| formula | space group | case | functional | result |
|---|---|---|---|---|
| Cd2ZnSeTe2 | P3m1 | -0.75% biaxial strain in the (0001) plane | DFT (PBEsol) | lowest q = 0 optical phonon frequency ν_opt (minus sign if imaginary) 28.59 cm-1 |
| In2AlGaN2As2 | Fmm2 | - | DFT (PBEsol) | average volume per atom 18.3 Å3/atom |
| W3C | Pnma | - | DFT (r2SCAN) | average volume per atom 13.1 Å3/atom |
| HfZrSi2O8 | No. 119 | +1% uniaxial strain along [001] | AM05 | calculated minimum vertical band gap 4.808 eV |